r2SCAN gives GaAl4As5 (I-4m2) (+2% uniaxial strain along [110], other dimensions held) a theoretical E_gap of 1.73 eV.

LDA gives LaScAl2O6 (P4/mmm) a me* of 0.64 mₑ.

r2SCAN+D3(BJ)-ATM gives La4Sc2O (I4/mmm) a DOS within ~0.2 eV of EF of 1.388 states/eV per atom.

optB88-vdW predicts that Sr2Ti2Sb2OF2 (I4/mmm) has a DOS within ~0.2 eV of EF of 0.430 states/eV per atom.

TM predicts that C10H8N2S (P-1) has a mh* (harmonic average over directions) of 3.371 mₑ.

r2SCAN gives Hf9Ta2NbO3 (P-3m1) a DOS within ~0.4 eV of EF of 0.540 states/eV per atom.

r2SCAN gives Bi3CrNbO9 (P2_1) a maximum spin magnetic moment on a single atom of 2.100 μB.

EAM (force field) predicts that Fe5PtPdNi3 (Amm2) (remark: without LO-TO splitting) has a highest-frequency Γ mode without LO–TO splitting of 274 1/cm.

vdW-DF-cx gives Ag7Cu (P4/mmm) a DOS within ~0.2 eV of EF of 0.278 states/eV per atom.

r2SCAN+D3(BJ) gives AgHS (Aem2) a cell volume per atom of 18.1 Å3/atom.

PBEsol+D3(BJ) gives Rb3NaAu2Bi2 (Pm) a mh* (harmonic average over directions) of 1.179 mₑ.

r2SCAN gives AlMn (P4/mmm) (+1.2% (001) biaxial strain) (remark: not the ground state) a DOS within ~0.4 eV of EF of 1.167 states/eV per atom and a maximum spin magnetic moment on a single atom of 2.715 μB. Experimentally, unstrained AlMn (τ, P4/mmm) has an ordered moment of 1.94 μB (for Mn).